First-principles data

Q: What does rev-vdW-DF2//r²SCAN+rVV10 give for the reaction AsH3(g) → AsH2* + H* (dissociative adsorption) at two atoms of one trimer (bare As and bare As) on (2×2) reconstruction of clean InAs(111)B (1.92 nm² cell) (remark: r2SCAN+rVV10 missed its lab check on barriers; other bonds change too)?
A: The energy barrier of the reverse step is 0.43 eV.

Task: estimate the rev-vdW-DF2//r²SCAN+rVV10 result for the etch step (*N)3Si(NH2) + HF(g) + H2O(g) → (*N)2SiF(NH2) + *NH + H2O(g) (HF breaking the Si-N back bond, with H2O as the proton's relay) on amorphous Si3N4 with 4.3 NH2 and 4.3 NH per nm² (at the Si that starts bonded to N at 1.73, N at 1.73, N at 1.79 and N at 1.79 Å, whose 1.79 Å bond breaks, 1.16 nm² cell) (remark: r2SCAN+rVV10 missed its lab check on barriers; a higher saddle may lie on the way; a lower path may exist; its edge-sharing tetrahedra may be unusually reactive; one patch of a glass that a learned potential made; one site of one small amorphous model; the product has a lower form; the surface is metastable, as it has a lower form).
Answer: E_a,rev (from adsorbed products) 0.51 eV